Relaxed structures from a DFT study of these cases:
- Sc in place of one Cu atom 1.0 Å below the Al-terminated θ-CuAl2(001) surface
- Sc in place of one Cu atom 3.5 Å below the Al-terminated θ-CuAl2(001) surface

They can include metastable forms, forms that only their symmetry keeps from distorting, and reference structures, such as a clean host or a free molecule. Many lattices were held, and may come from another functional. Learned potentials proposed many of the starting structures, and made any amorphous part.

A slab (48 Al, 19 Cu and 1 Sc atoms), relaxed in rev-vdW-DF2 with the first 24 atoms held:
68
Lattice="8.5418 0 0 0 8.5418 0 0 0 25.7" pbc="T T F"
Al 2.135 0.783 5.5
Al 5.054 2.135 5.5
Al 7.758 2.135 5.5
Al 2.135 3.488 5.5
Al 6.406 5.054 5.5
Al 0.783 6.406 5.5
Al 3.488 6.406 5.5
Al 6.406 7.758 5.5
Cu 0 0 6.717
Cu 4.271 0 6.717
Cu 0 4.271 6.717
Cu 4.271 4.271 6.717
Al 6.406 0.783 7.934
Al 0.783 2.135 7.934
Al 3.488 2.135 7.934
Al 6.406 3.488 7.934
Al 2.135 5.054 7.934
Al 5.054 6.406 7.934
Al 7.758 6.406 7.934
Al 2.135 7.758 7.934
Cu 0 0 9.15
Cu 4.271 0 9.15
Cu 0 4.271 9.15
Cu 4.271 4.271 9.15
Al 2.147 3.5 10.336
Al 6.42 5.038 10.35
Al 0.784 6.408 10.344
Al 2.135 0.789 10.354
Al 5.059 2.129 10.357
Al 7.76 2.14 10.353
Al 3.508 6.403 10.355
Al 6.393 7.762 10.365
Cu 8.535 0.005 11.537
Cu 0.02 4.264 11.579
Cu 4.309 4.267 11.56
Cu 4.259 8.536 11.597
Al 0.789 2.114 12.735
Al 2.175 5.095 12.691
Al 7.737 6.396 12.707
Al 6.381 0.802 12.779
Al 3.548 2.121 12.753
Al 6.457 3.488 12.776
Al 5.055 6.409 12.787
Al 2.117 7.759 12.75
Cu 8.48 0.018 13.942
Cu 4.361 4.267 13.983
Cu 0.08 4.247 14.056
Cu 4.231 8.513 14.06
Al 2.278 3.315 14.847
Al 0.797 6.445 14.937
Al 6.338 7.717 15.123
Al 1.997 0.625 15.216
Al 7.841 2.136 15.226
Al 6.503 4.989 15.187
Al 5.065 2.082 15.282
Al 3.55 6.336 15.274
Cu 8.422 8.361 16.426
Cu 4.356 4.247 16.483
Cu 3.966 0.119 16.615
Sc 0.72 4.347 16.935
Al 2.902 2.33 17.355
Al 1.896 7.176 17.376
Al 6.545 3.345 17.457
Al 7.364 6.367 17.456
Al 6.236 0.563 17.558
Al 0.193 1.725 17.878
Al 4.803 6.688 17.855
Al 3.055 4.958 18.507

A slab (48 Al, 19 Cu and 1 Sc atoms), relaxed in rev-vdW-DF2 with the first 24 atoms held:
68
Lattice="8.5418 0 0 0 8.5418 0 0 0 25.7" pbc="T T F"
Al 2.135 0.783 5.5
Al 5.054 2.135 5.5
Al 7.758 2.135 5.5
Al 2.135 3.488 5.5
Al 6.406 5.054 5.5
Al 0.783 6.406 5.5
Al 3.488 6.406 5.5
Al 6.406 7.758 5.5
Cu 0 0 6.717
Cu 4.271 0 6.717
Cu 0 4.271 6.717
Cu 4.271 4.271 6.717
Al 6.406 0.783 7.934
Al 0.783 2.135 7.934
Al 3.488 2.135 7.934
Al 6.406 3.488 7.934
Al 2.135 5.054 7.934
Al 5.054 6.406 7.934
Al 7.758 6.406 7.934
Al 2.135 7.758 7.934
Cu 0 0 9.15
Cu 4.271 0 9.15
Cu 0 4.271 9.15
Cu 4.271 4.271 9.15
Al 2.128 0.806 10.348
Al 2.14 3.519 10.349
Al 3.494 6.404 10.343
Al 5.055 2.136 10.354
Al 7.759 2.149 10.36
Al 6.425 5.035 10.355
Al 0.77 6.406 10.35
Al 6.397 7.765 10.356
Cu 8.53 0.016 11.534
Cu 4.253 0.009 11.57
Cu 0.017 4.273 11.605
Cu 4.306 4.28 11.561
Al 6.381 0.835 12.742
Al 7.747 6.406 12.72
Al 2.108 7.71 12.68
Al 0.769 2.14 12.773
Al 3.517 2.148 12.756
Al 6.461 3.525 12.807
Al 2.163 5.054 12.763
Al 5.062 6.43 12.768
Cu 8.451 0.042 13.943
Cu 4.343 4.3 13.965
Cu 4.273 8.54 14.013
Cu 0.103 4.259 14.121
Al 2.055 0.62 14.958
Al 0.712 6.485 14.999
Al 2.324 3.309 15.065
Al 6.348 7.758 15.111
Al 5.073 2.139 15.194
Al 3.492 6.414 15.207
Al 7.867 2.19 15.325
Al 6.524 5.036 15.254
Cu 4.329 4.367 16.405
Cu 8.431 8.525 16.45
Cu 3.885 0.176 16.599
Sc 0.616 4.403 17.015
Al 1.464 1.582 17.403
Al 1.857 7.174 17.407
Al 6.226 0.66 17.523
Al 6.463 3.41 17.522
Al 7.406 6.559 17.554
Al 4.788 6.715 17.733
Al 3.93 2.387 17.867
Al 3.105 4.944 18.533

A slab (48 Al, 19 Cu and 1 Sc atoms), relaxed in rev-vdW-DF2 with the first 24 atoms held:
68
Lattice="8.5418 0 0 0 8.5418 0 0 0 25.7" pbc="T T F"
Al 2.135 0.783 5.5
Al 5.054 2.135 5.5
Al 7.758 2.135 5.5
Al 2.135 3.488 5.5
Al 6.406 5.054 5.5
Al 0.783 6.406 5.5
Al 3.488 6.406 5.5
Al 6.406 7.758 5.5
Cu 0 0 6.717
Cu 4.271 0 6.717
Cu 0 4.271 6.717
Cu 4.271 4.271 6.717
Al 6.406 0.783 7.934
Al 0.783 2.135 7.934
Al 3.488 2.135 7.934
Al 6.406 3.488 7.934
Al 2.135 5.054 7.934
Al 5.054 6.406 7.934
Al 7.758 6.406 7.934
Al 2.135 7.758 7.934
Cu 0 0 9.15
Cu 4.271 0 9.15
Cu 0 4.271 9.15
Cu 4.271 4.271 9.15
Al 5.051 2.147 10.346
Al 7.775 2.144 10.348
Al 6.399 5.042 10.344
Al 0.783 6.402 10.332
Al 6.417 7.757 10.341
Al 2.147 0.788 10.359
Al 2.126 3.512 10.367
Al 3.484 6.404 10.352
Cu 0.02 0.004 11.555
Cu 4.297 0.01 11.561
Cu 4.249 4.275 11.556
Cu 8.533 4.287 11.599
Al 3.452 2.135 12.722
Al 6.384 3.484 12.722
Al 5.03 6.399 12.73
Al 6.456 0.79 12.766
Al 0.778 2.165 12.759
Al 2.11 5.032 12.799
Al 7.76 6.437 12.75
Al 2.18 7.741 12.767
Cu 0.083 0.013 13.965
Cu 4.333 0.024 13.981
Cu 4.173 4.229 14.02
Cu 8.463 4.323 14.1
Al 6.24 5.193 14.895
Al 5.145 2.161 14.995
Al 3.604 6.473 15.142
Al 2.239 0.787 15.161
Al 7.896 2.109 15.169
Al 2.025 3.541 15.248
Al 0.933 6.391 15.17
Al 6.562 7.848 15.2
Cu 0.226 8.399 16.442
Cu 4.614 0.153 16.536
Cu 4.698 4.144 16.65
Sc 7.994 4.575 16.984
Al 3.397 2.225 17.418
Al 2.428 5.17 17.405
Al 6.285 2.248 17.498
Al 5.06 6.366 17.505
Al 0.744 2.058 17.561
Al 2.534 8.213 17.721
Al 6.814 8.226 18.001
Al 0.523 6.8 18.462

A slab (48 Al, 19 Cu and 1 Sc atoms), relaxed in rev-vdW-DF2 with the first 24 atoms held:
68
Lattice="8.5418 0 0 0 8.5418 0 0 0 25.7" pbc="T T F"
Al 2.135 0.783 5.5
Al 5.054 2.135 5.5
Al 7.758 2.135 5.5
Al 2.135 3.488 5.5
Al 6.406 5.054 5.5
Al 0.783 6.406 5.5
Al 3.488 6.406 5.5
Al 6.406 7.758 5.5
Cu 0 0 6.717
Cu 4.271 0 6.717
Cu 0 4.271 6.717
Cu 4.271 4.271 6.717
Al 6.406 0.783 7.934
Al 0.783 2.135 7.934
Al 3.488 2.135 7.934
Al 6.406 3.488 7.934
Al 2.135 5.054 7.934
Al 5.054 6.406 7.934
Al 7.758 6.406 7.934
Al 2.135 7.758 7.934
Cu 0 0 9.15
Cu 4.271 0 9.15
Cu 0 4.271 9.15
Cu 4.271 4.271 9.15
Al 2.15 0.758 10.333
Al 7.731 2.148 10.295
Al 2.165 3.534 10.294
Al 6.412 7.764 10.346
Al 5.076 2.088 10.355
Al 6.412 5.066 10.362
Al 3.482 6.372 10.374
Al 0.771 6.463 10.384
Cu 4.322 4.228 11.584
Cu 8.532 4.39 11.558
Cu 4.216 8.443 11.592
Cu 8.54 0.093 11.658
Al 1.061 2.316 12.371
Al 6.505 3.275 12.717
Al 5.101 6.316 12.748
Al 6.288 0.538 12.802
Al 3.676 2.009 12.781
Al 2.175 5.101 12.806
Al 7.847 6.52 12.861
Al 2.052 7.845 12.938
Cu 0.015 4.141 13.971
Cu 4.344 4.114 14.014
Cu 4.263 8.302 14.104
Sc 8.523 0.871 14.43
Al 2.142 3.183 15.005
Al 6.484 5.35 15.069
Al 0.789 6.504 15.218
Al 4.718 1.804 15.317
Al 3.565 6.171 15.259
Al 7.023 2.898 15.561
Al 6.426 7.881 15.561
Al 2.378 0.392 15.688
Cu 0.271 4.336 16.439
Cu 4.712 4.017 16.472
Cu 0.168 8.374 16.971
Cu 4.407 8.423 17.053
Al 0.828 2.136 17.343
Al 2.499 4.519 17.537
Al 5.203 6.18 17.59
Al 6.588 1.097 17.678
Al 7.952 6.262 17.725
Al 2.309 7.132 17.746
Al 3.591 2.064 17.822
Al 6.766 3.872 18.045

A slab (48 Al, 19 Cu and 1 Sc atoms), relaxed in rev-vdW-DF2 with the first 24 atoms held:
68
Lattice="8.5418 0 0 0 8.5418 0 0 0 25.7" pbc="T T F"
Al 2.135 0.783 5.5
Al 5.054 2.135 5.5
Al 7.758 2.135 5.5
Al 2.135 3.488 5.5
Al 6.406 5.054 5.5
Al 0.783 6.406 5.5
Al 3.488 6.406 5.5
Al 6.406 7.758 5.5
Cu 0 0 6.717
Cu 4.271 0 6.717
Cu 0 4.271 6.717
Cu 4.271 4.271 6.717
Al 6.406 0.783 7.934
Al 0.783 2.135 7.934
Al 3.488 2.135 7.934
Al 6.406 3.488 7.934
Al 2.135 5.054 7.934
Al 5.054 6.406 7.934
Al 7.758 6.406 7.934
Al 2.135 7.758 7.934
Cu 0 0 9.15
Cu 4.271 0 9.15
Cu 0 4.271 9.15
Cu 4.271 4.271 9.15
Al 2.147 0.755 10.339
Al 7.722 2.141 10.281
Al 2.148 3.508 10.298
Al 6.396 5.059 10.345
Al 6.412 7.753 10.332
Al 5.048 2.126 10.373
Al 0.748 6.447 10.392
Al 3.462 6.393 10.366
Cu 8.51 4.342 11.547
Cu 4.264 4.273 11.578
Cu 4.229 8.481 11.572
Cu 0.007 0.07 11.664
Al 0.965 2.259 12.416
Al 6.35 0.733 12.652
Al 6.419 3.433 12.705
Al 5.108 6.343 12.718
Al 3.616 2.073 12.777
Al 2.123 5.095 12.753
Al 7.803 6.483 12.83
Al 2.082 7.858 12.95
Cu 8.528 4.096 13.996
Cu 4.353 8.491 14.015
Cu 4.226 4.163 14.08
Sc 8.496 0.683 14.549
Al 2.04 3.136 14.888
Al 5.367 2.026 15.072
Al 6.414 4.794 15.133
Al 0.779 6.326 15.057
Al 3.585 6.372 15.051
Al 6.394 7.442 15.123
Al 2.591 0.617 15.657
Al 8.14 2.99 16.257
Cu 4.531 8.091 16.717
Al 3.649 4.228 16.797
Cu 1.244 4.92 17.143
Cu 0.578 0.604 17.225
Al 6.684 0.816 17.26
Cu 5.897 3.381 17.273
Al 5.623 6.013 17.468
Al 8.195 6.938 17.512
Al 2.388 7.101 17.487
Al 4.18 1.697 17.809
Al 1.709 2.643 17.979
Al 7.728 4.45 18.51
